Compound & System & Method & Remark & Result \\
\hline
bare AlN(10-10) & N atom (in C4H12N2Sn; bonded to 2 C and Sn) of reacted Sn(NMe2)4 (split into C4H12N2Sn (on Al and N), C2H6N (on Al and N) and C2H6N (on Al)), coverage 0.59 per nm² & PBEsol ΔSCF on r2SCAN+rVV10 geometries & its lab check passed, but had no case like this; other products may be lower & N 1s BE (vs. E$_{vac}$ of the adsorbate-free surface, one-point calibration to experiment) 402.24 eV; N 1s chemical shift referenced to the substrate's own N 1s line 0.88 eV \\
bare β-Si$_3$N$_4$ (0001) surface & N atom (bonded to H, C and Si, and to Si of the surface; donating an H bond to N; N-C 1.51 Å, N-Si 2.17 Å, N-surface Si 1.74 Å) of intact adsorbed SiH2(NHtBu)2, coverage 0.67 per nm² & r2SCAN ΔSCF on r2SCAN+rVV10 geometries & its lab check passed, but had no case like this; the surface is metastable, as it has a lower form; partly dissociated, with a bond stretched by over 18%; at best metastable, as a reacted form is lower & N 1s BE (vs. E$_{vac}$ of the adsorbate-free surface, one-point calibration to experiment) 403.85 eV; N 1s chemical shift referenced to the substrate's own N 1s line 1.21 eV; initial-state component of the N 1s binding energy shift with respect to the substrate line 0.98 eV; N 1s final-state shift vs. the substrate line 0.23 eV \\
silanol-terminated SiO$_2$ (α-cristobalite, (101) face) with 4.9 single ≡Si–OH sites per nm² & N atom (in C6H17N3Zr; bonded to 2 C and Zr; N-C 1.44 to 1.45 Å, N-Zr 2.04 Å; one of 2 alike) of the adsorbed product of the step O-Zr(NMe2)3* + H → O-Zr(NMe2)2(NMeCH2)* + H2 (earlier: Zr(NMe2)4 binds at O-H and loses NMe2 as HNMe2), coverage 0.61 per nm² & PBEsol ΔSCF on r2SCAN+rVV10 geometries & its lab check passed, but had no case like this; the product may have lower forms & N 1s BE (vs. E$_{vac}$ of the adsorbate-free surface, one-point calibration to experiment) 403.29 eV \\
pristine p(2×2)-reconstructed Ge(100) with buckled dimers & N atom (in C6H18N3Sn; bonded to 2 C and Sn, and to Ge of the surface; one of 2 alike) of reacted Sn(NMe2)4 (split into C6H18N3Sn (on Ge) and C2H6N (on Ge)), coverage 0.78 per nm² & HSE06 ΔSCF on r2SCAN+rVV10 geometries & its lab check passed, but had no case like this; other products may be lower & N 1s BE (vs. E$_{vac}$ of the adsorbate-free surface, one-point calibration to experiment) 403.63 eV \\
pristine p(2×2)-reconstructed Si(100) with buckled dimers & N atom (bonded to 2 H and C, and to Si of the surface) of intact adsorbed EtNH2, coverage 0.85 per nm² & PBEsol ΔSCF on r2SCAN+rVV10 geometries & - & N 1s BE (vs. E$_{vac}$ of the adsorbate-free surface, one-point calibration to experiment) 406.33 eV \\
hydroxylated monoclinic ZrO$_2$ ($\bar{1}$11) facet with 4.5 μ-OH groups per nm² & N atom (in C16H41HfN4; bonded to 2 C and Hf; N-C 1.45 to 1.46 Å, N-Hf 2.06 Å; one of 2 alike) of reacted Hf(NEt2)4 (turned into C16H41HfN4 (with H from the slab, on O)), coverage 0.56 per nm² & HSE06 ΔSCF on r2SCAN+rVV10 geometries & its lab check passed, but had no case like this; other products may be lower & N 1s BE (vs. E$_{vac}$ of the adsorbate-free surface, one-point calibration to experiment) 401.91 eV \\
bare Ru(0001) & N atom (bonded to 2 C and W, and to Ru of the surface) of intact adsorbed W(NtBu)2(NMe2)2, coverage 0.63 per nm² & r2SCAN ΔSCF on r2SCAN+rVV10 geometries & its lab check passed, but had no case like this; partly dissociated, with a bond stretched by over 18%; at best metastable, as a reacted form is lower & N 1s core-level binding energy relative to E$_F$ (calibrated against one experimental peak) 398.02 eV \\
hydroxylated monoclinic HfO$_2$ ($\bar{1}$11) facet with 2.3 terminal OH and 2.3 μ-OH groups per nm² & N atom (in C6H18N3Sn; bonded to 2 C and Sn) of the adsorbed product of the step O-H* + Sn(NMe2)4 → O-Sn(NMe2)3* + HNMe2, coverage 0.76 per nm² & PBEsol ΔSCF on r2SCAN+rVV10 geometries & its lab check passed, but had no case like this; the product may have lower forms & N 1s BE (vs. E$_{vac}$ of the adsorbate-free surface, one-point calibration to experiment) 403.08 eV \\